Computed values

formula & space group & method & volume [Å³ per atom] \\
\hline
TaScLi$_2$Se$_4$ & P2/m & GGA-PBE & 19.5 \\